| Crystal | Space group | Case | Functional | Calculated bandgap [eV] | expt. |
|---|---|---|---|---|---|
| Li6NBr3 | I4/m | -3% [100] uniaxial strain | PW91 | 2.23 | - |
| LiSn3O4 | Cmmm | at 20 GPa | WC | 0.00 | - |
| ordered Hg0.5Cd0.5S0.75Se0.25 | P3m1 | - | B3PW91 | 0.86 | - |
| vacancy-ordered double perovskite Rb2TiCl6 | - | - | HSE06 hybrid DFT | 3.53 | - |
| KYHf2S6 | Amm2 | - | PBE0@PBE | 2.31 | - |
| PbSi4Ge5 | R3m | - | DFT-LDA | 0.00 | - |
| ordered AlSe0.5S0.5 | P-6m2 | (0001)-plane biaxial strain: -3.6% | GW (G₀W₀@PBE) | 2.38 | - |
| ZrWC2 | P-6m2 | (0001)-plane biaxial strain: -2% | DFT (PBE) | 0.00 | - |
| ScAlN2 | P4/mmm | +1.5% biaxial strain in the (100) plane | HSE06 hybrid DFT | 1.82 | - |
| TaNb3P4 | C2 | +3% biaxial strain in the (001) plane, other dimensions held | HSEsol | 0.00 | - |
| BaPbHf2O6 | P4/mmm | - | HSE06@PBE | 4.89 | - |
| Sb2Se3 | - | two-dimensional crystal | HSE06@PBE | 1.22 | - |
| RhTe2 | Pnnm | +1% uniaxial strain along [010] | DFT (PBEsol) | 0.00 | unstrained RhTe2 (phase not stated): band gap 0 eV (a metal, no gap) |
| CoTe2 | - | sheet | AM05 | 0.00 | - |
| ordered Ge0.25Si0.75 | R3m | - | GFN1-xTB (tight binding) | 0.33 | - |
| LiZnP | F-43m | +2.25% uniaxial strain along [110], other dimensions held | HSE06@PBE | 1.87 | unstrained LiZnP (half-Heusler, F-43m): band gap 2.04 eV |